First-principles data

Formula; Symmetry; Functional; Remark; Energy of mixing from BaSrTi2O6 and BaSrHf2O6 in the P4/mmm structure [meV/atom]
TiHfSrBaO₆; Pmmm; SevenNet-0 (machine-learned potential); doubtful: the cell and its end members may not have kept one structure; 10.43